Simulation summary

- BrF2KPb in Cmcm: r2SCAN electron effective mass m* 1.00 m0
- NpRb3S8Tm3 in R-3m: r2SCAN+rVV10 electron effective mass m* 3.50 m0
- Ca2N4TaY in P2/m: r2SCAN electron effective mass m* 0.30 m0
- C12H12Br2N8 in C2/c: r2SCAN+rVV10 electron effective mass m* 8.80 m0
- Na2ZnSnO4 in P2/m: r2SCAN electron effective mass m* 0.33 m0
- C16H20O2P2 in P21/c: r2SCAN+rVV10 electron effective mass m* 6.30 m0
- Mg4N12P6S in I-43m: r2SCAN electron effective mass m* 0.50 m0
- CsEr6CI12 in R-3: r2SCAN+rVV10 electron effective mass m* 2.70 m0